Calculated properties

formula	symmetry	system	theory	remark	result
monoclinic WMoS$_{3}$Te	Pm	-	TASK	-	hole mass (harmonic mean over directions) 0.974 m_e
Zr3In	P63/mmc	Cd substituting for In (site 2 of 2), 1 in 8	HISS	-	density of states within about 0.4 eV of the Fermi level 0.724 states/eV per atom
orthorhombic WRhPt(100) surface	Imm2	film 5.5 angstroms in thickness	HSE	-	work function 4.62 eV
trigonal HfPdNiAl(11$\bar{2}$0) surface	P$\bar{3}$m1	film 10.4 angstroms in thickness	HSE	-	density of states within about 0.2 eV of the Fermi level 0.420 states/eV per atom
rhombohedral La$_{3}$Ga$_{6}$Si$_{5}$Ge	R3	-	r²SCAN	-	density 5.276 g/cm³; mean distance to the nearest neighbour 2.633 Å; lattice constant a 7.484 Å; lattice constant c 20.40 Å; mean distance from Ge to its 4 nearest neighbours 2.574 Å; mean distance from Si to its 4 nearest neighbours 2.522 Å
rhombohedral Mg$_{2}$Zn$_{3}$Se$_{2}$Te$_{3}$(11$\bar{2}$0) surface	R3m	film 6.4 angstroms in thickness	LDA	-	ionization energy 5.63 eV
orthorhombic LaNi$_{2}$Zn$_{5}$(010) surface	Immm	film 3.6 angstroms in thickness	r2SCAN+rVV10	-	work function 3.69 eV
orthorhombic MnFe$_{3}$Co(110) surface	Imm2	film 6.0 angstroms in thickness	GGA-PBEsol	doubtful	mean distance to the nearest neighbour 2.397 Å; distance between the film's outermost nuclei 4.046 Å; shortest distance between two atoms 2.386 Å
hexagonal Fr$_{3}$OI(10$\bar{1}$0) surface	P6$_{3}$/mmc	film 7.0 angstroms in thickness	GGA-PBEsol	-	surface energy 0.08 J/m²
SrGaSb	Pnma	-	GGA-PBEsol	-	bulk modulus 36 GPa
tetragonal Ti$_{4}$CSb$_{2}$(001) surface	I4/mmm	film 14.0 angstroms in thickness	r2SCAN+SOC	-	work function 3.69 eV
CrCoAl5	P4/mmm	neutral Al vacancy (11-fold site), 28-atom cell	GGA-PBEsol	-	mean outward shift of the defect site's first shell of neighbours -0.053 Å; largest shift of a host atom 0.299 Å